We ran ωB97X-D3(BJ) on the exchange reaction TiH2Br2(g) + SiH4(g) → TiH3Br(g) + SiH3Br(g) and found that its distance between the newly bonded Ti and H atoms in the first product is 1.68 Å, its Mayer bond order of the first product's new titanium–hydrogen bond is 0.97, its q_Ti (Hirshfeld, product 1) is 0.49 e, its d(Si–Br) of the new bond in the second product is 2.21 Å, its Si-Br Mayer BO (bond formed, product 2) is 1.13 and its Hirshfeld partial charge q(Si) in the second product is 0.31 e.